Simulation summary

Sn₄GeSi₃ in Pm, antimony substituting for tin (Sb_{Sn}) (next to 1 Ge and 3 Si), doped with 25% antimony
functional: revTPSS
near-Fermi-level density of states (DOS, window half-width ≈ 0.4 eV): 0.256 states/eV per atom